YScTe<sub>3</sub>Se (space group P-1) (temperature: 600, bands: hse06, carriers: electrons, doping: 19) was studied in AMSET without the carriers' screening of phonons (r2SCAN's bands fitted to HSE06's, with spin-orbit coupling), where its electron mobility at 600 K (AMSET) equals 20 cm²/(V s), its electron mobility μ<sub>e</sub> at 600 K along the second-highest-mobility axis (AMSET) equals 1 cm²/(V s), its fraction of electron scattering due to polar phonons in the pure crystal at 600 K equals 61 %, its intrinsic electron–polar-phonon scattering rate at 600 K equals 149.3 per ps, its AMSET-calculated mobility at 600 K for an electron concentration of 10¹⁹ cm⁻³ equals 19 cm²/(V s) and its n-type electrical conductivity from AMSET at a carrier density of 10¹⁹ cm⁻³ and T = 600 K equals 31 S/cm.
Within AMSET without the carriers' screening of phonons (r2SCAN's bands fitted to HSE06's, with spin-orbit coupling), GeSbS (space group Pnna) (temperature: 600, bands: hse06, carriers: electrons, doping: 19) is found to have an electron mobility at 600 K (AMSET) of 16 cm²/(V s), an electron mobility μ<sub>e</sub> at 600 K along the second-highest-mobility axis (AMSET) of 18 cm²/(V s), a fraction of electron scattering due to polar phonons in the pure crystal at 600 K of 92 %, an intrinsic electron–polar-phonon scattering rate at 600 K of 134.2 per ps, an AMSET-calculated mobility at 600 K for an electron concentration of 10¹⁹ cm⁻³ of 13 cm²/(V s) and an n-type electrical conductivity from AMSET at a carrier density of 10¹⁹ cm⁻³ and T = 600 K of 20 S/cm.
MgCd<sub>2</sub>ZnO<sub>4</sub> (space group Imma) was studied in AMSET without the carriers' screening of phonons (r2SCAN's bands fitted to HSE06's, with spin-orbit coupling), where its electron mobility at 600 K (AMSET) equals 50 cm²/(V s), its peak n-type thermoelectric power factor S²σ at 600 K from AMSET equals 2.2 μW/(cm K²), its n-type Seebeck coefficient S (10¹⁹ cm⁻³, 600 K, AMSET) equals -177 uV/K, its maximum n-type thermoelectric figure of merit at 600 K for an assumed κ<sub>L</sub> equals 0.11, its electron mobility μ<sub>e</sub> at 600 K along the second-highest-mobility axis (AMSET) equals 48 cm²/(V s) and its intrinsic electron–polar-phonon scattering rate at 600 K equals 148.4 per ps.
Within AMSET without the carriers' screening of phonons (r2SCAN's bands fitted to HSE06's, with spin-orbit coupling), Na2AgBi (space group Cmcm) (temperature: 600, bands: hse06, carriers: electrons, doping: 19) is found to have an electron mobility at 600 K (AMSET) of 109 cm²/(V s), an electron mobility μ<sub>e</sub> at 600 K along the second-highest-mobility axis (AMSET) of 90 cm²/(V s), a fraction of electron scattering due to polar phonons in the pure crystal at 600 K of 96 %, an intrinsic electron–polar-phonon scattering rate at 600 K of 62.7 per ps, an AMSET-calculated mobility at 600 K for an electron concentration of 10¹⁹ cm⁻³ of 80 cm²/(V s) and an n-type electrical conductivity from AMSET at a carrier density of 10¹⁹ cm⁻³ and T = 600 K of 129 S/cm.
Within AMSET without the carriers' screening of phonons (r2SCAN's bands fitted to HSE06's, with spin-orbit coupling), Ga2Te5 (space group I4/m) (temperature: 600, bands: hse06, carriers: electrons, doping: 19) is found to have an electron mobility at 600 K (AMSET) of 85 cm²/(V s), an electron mobility μ<sub>e</sub> at 600 K along the second-highest-mobility axis (AMSET) of 70 cm²/(V s), a fraction of electron scattering due to polar phonons in the pure crystal at 600 K of 96 %, an intrinsic electron–polar-phonon scattering rate at 600 K of 71.8 per ps, an AMSET-calculated mobility at 600 K for an electron concentration of 10¹⁹ cm⁻³ of 74 cm²/(V s) and an n-type electrical conductivity from AMSET at a carrier density of 10¹⁹ cm⁻³ and T = 600 K of 119 S/cm.